DFT results

| crystal | case | theory | remark | quadrupole coupling C_Q of ¹⁷O [MHz] |
|---|---|---|---|---|
| amorphous form of InGaZnO4 | O atom (bonded to 2 In and 1 Ga at 1.82 to 2.12 Å), melt-quench model no. 1, without defects | r2SCAN with semicore states | such values missed their lab check; a learned potential made the glass | 3.97 |